## AgBS4O14 [P21/c]
r2SCAN with spin–orbit coupling results
band gap E_g including spin-orbit coupling (r2SCAN): 4.28 eV

## KBaHgBi [F-43m]
r2SCAN with spin–orbit coupling results
band gap E_g including spin-orbit coupling (r2SCAN): 0.65 eV

## YbCaI4 [P2/m]
r2SCAN with spin–orbit coupling results
band gap E_g including spin-orbit coupling (r2SCAN): 0.33 eV

## GaLaSe2 [C2]
r2SCAN with spin–orbit coupling results
band gap E_g including spin-orbit coupling (r2SCAN): 0.36 eV